Computed values

crystal  symmetry  system  method  result
trigonal Pb3 S2 Se1  No. 164  -  PBEsol  cell parameter a 4.217 Å; lattice parameter c 10.33 Å
Mg2PtAg  P4/mmm  -  PBEsol  cell parameter a 3.116 Å; lattice parameter c 6.800 Å; D_calc 8.842 g/cm3; average nearest-neighbour interatomic distance 2.748 Å; shortest interatomic distance d_min 2.712 Å
trigonal Al1 Ga1 N1 P1  No. 156  N-site C, on 1 of 9 sublattice sites  PBE  cell parameter a 3.469 Å; lattice parameter c 5.923 Å; average bond length at the dopant site (4 nearest neighbors) 2.025 Å; relative change in volume per atom -0.144 %
Sn2GeSiO8  Cmmm  -  PBE  cell parameter a 6.427 Å; unit cell dimension b 6.566 Å; lattice parameter c 6.070 Å